formula	symmetry	case	theory	remark	relative energy vs. the P31m ordering with 67% heteroatomic pairs [meV/atom]
Na₂LiGa₃S₃Se₃	#157	P31m ordering, 33% unlike pairs	PBE+D3	doubtful: it includes the strain energy of another functional's geometry	-5.905
Ga₃Al₃As₂PSb₃	#157	P31m ordering, 33% unlike pairs	GGA-PBE	-	2.138
In3AlGa2P3As3	P31c	-	HSEsol	doubtful: it includes the strain energy of another functional's geometry	0.060